With G₀W₀@r²SCAN, we obtain for orthorhombic NaOH a calculated smallest vertical QP gap minus fundamental QP gap (G₀W₀ without e–h interaction) of 0.00 eV. Calculations on Rb3Ga4AsBr12 in I23 with G₀W₀@r²SCAN yield a calculated smallest vertical QP gap minus fundamental QP gap (G₀W₀ without e–h interaction) of 0.00 eV. With G₀W₀@r²SCAN, we obtain for Cs2BrClF2 in I4mm, no. 107 a calculated smallest vertical QP gap minus fundamental QP gap (G₀W₀ without e–h interaction) of 0.00 eV. Calculations on RbBa2AgO4 in I4/mmm, no. 139 with G₀W₀@r²SCAN yield a calculated smallest vertical QP gap minus fundamental QP gap (G₀W₀ without e–h interaction) of 0.00 eV. Calculations on downeyite (SeO2) with G₀W₀@r²SCAN yield a calculated smallest vertical QP gap minus fundamental QP gap (G₀W₀ without e–h interaction) of 0.38 eV. With G₀W₀@r²SCAN, we obtain for GaSi2P in R3m a calculated smallest vertical QP gap minus fundamental QP gap (G₀W₀ without e–h interaction) of 0.47 eV. Calculations on Na3AgCl4 in Pm-3m, no. 221 with G₀W₀@r²SCAN yield a calculated smallest vertical QP gap minus fundamental QP gap (G₀W₀ without e–h interaction) of 2.23 eV. Calculations on Cs2NaInCl6 in Fm-3m, no. 225 with G₀W₀@r²SCAN yield a calculated smallest vertical QP gap minus fundamental QP gap (G₀W₀ without e–h interaction) of 0.00 eV. Calculations on CdZr(BO3)2 in R-3, no. 148 with G₀W₀@r²SCAN yield a calculated smallest vertical QP gap minus fundamental QP gap (G₀W₀ without e–h interaction) of 0.52 eV. Calculations on Na2MgSnS4 in P2/m with G₀W₀@r²SCAN yield a calculated smallest vertical QP gap minus fundamental QP gap (G₀W₀ without e–h interaction) of 0.16 eV. With G₀W₀@r²SCAN, we obtain for Ba2YAgO5 in P4/mmm a calculated smallest vertical QP gap minus fundamental QP gap (G₀W₀ without e–h interaction) of 0.14 eV. With G₀W₀@r²SCAN, we obtain for SrPbAlNbO6 in F-43m, no. 216 a calculated smallest vertical QP gap minus fundamental QP gap (G₀W₀ without e–h interaction) of 0.05 eV. Calculations on Hg2BOF3 in Cm with G₀W₀@r²SCAN yield a calculated smallest vertical QP gap minus fundamental QP gap (G₀W₀ without e–h interaction) of 0.00 eV. With G₀W₀@r²SCAN, we obtain for MoO3 in R3c, no. 161 a calculated smallest vertical QP gap minus fundamental QP gap (G₀W₀ without e–h interaction) of 0.09 eV. Calculations on Sr2LuIn3O8 in Pmn21, no. 31 with G₀W₀@r²SCAN yield a calculated smallest vertical QP gap minus fundamental QP gap (G₀W₀ without e–h interaction) of 0.12 eV. Calculations on Na2HgSiS4 in I-4, no. 82 with G₀W₀@r²SCAN yield a calculated smallest vertical QP gap minus fundamental QP gap (G₀W₀ without e–h interaction) of 0.25 eV.